Calculated properties

According to CCSD(T) with measured sublimation enthalpies, the reaction 1/2 [RuCl2(CO)3]2(g) + H2O(g) → Ru(s) + CO2(g) + 2 CO(g) + 2 HCl(g) has a ΔH_rxn(298 K) of 1.73 eV.
At the ωB97M-V with measured sublimation enthalpies level, PtF6(g) + 3 N2H4(g) → Pt(s) + 3 NHNH(g) + 6 HF(g) (remark: this method missed its lab check) shows a ΔH_rxn(298 K) of -7.74 eV.